PET-OMat-S (machine-learned potential) gives a neutral Ga vacancy defect (v<sub>Ga</sub>) in AlGa<sub>2</sub>As<sub>3</sub> (Imm2) (pure-element reservoirs, 30-atom supercell) a defect formation energy of 3.30 eV.

SevenNet-l3i5 (machine-learned potential) gives iron diantimonide (Pnnm) an energy of formation of -0.06 eV per atom. As measured, it has a formation enthalpy of -15.1 kJ/mol (298 K).